Computed values

Cu3Au-type NaPb3
functional: rSCAN
remark: doubtful: the k-mesh, or the interpolation on it, may be too coarse
density of states within about 0.2 eV of the Fermi level: 0.491 states/eV per atom